First-principles data

fragmentation of surface-bound SiICH₃ into surface-bound CH₃ and SiI on the silicon-terminated (101̄1) face of MoSi₂ in its hexagonal form
functional: r²SCAN+rVV10//rev-vdW-DF2
remark: not checked against measurements
reaction energy (each species adsorbed separately): -0.21 eV

gaseous Si(NMe2)3(OH)⁺, doublet, cation of: tris(dimethylamino)(hydroxy)silane
functional: ωB97X-D3(BJ)
highest Hirshfeld spin population on one dimethylamido ligand: 0.50
Hirshfeld spin population on the hydroxo ligand: 0.00